[transition-state theory on HSE06-D3(BJ)//r²SCAN+rVV10] a-Al2O3 with a surface OH coverage of 7.2 per nm², reaction O-H* + Ru(tmm)(CO)3 → O-Ru(CO)3(tmm·H)* (Ru(tmm)(CO)3 = tricarbonyl(trimethylenemethane)ruthenium) at a full inhibitor layer of acetylacetone (enol) (bound by Hacac + OH* → C5H7O2* + H2O; 3.6 per nm²), less one molecule per cell,, at a gas pressure of 10 Pa, in a 1.11 nm² simulation cell (remark: not checked against measurements; an unconfirmed saddle; one patch of a glass that a learned potential made; the product can fall back, so it assumes a further step that takes 1 s; the slab has a lower form; with estimated vibrations): log10 of the net rate per site in s⁻¹ at 150 °C, ignoring competing reactions = -21.4, log10 of the net rate per site in s⁻¹ at 250 °C, ignoring competing reactions = -20.0, log10 of the net rate per site in s⁻¹ at 350 °C, ignoring competing reactions = -19.1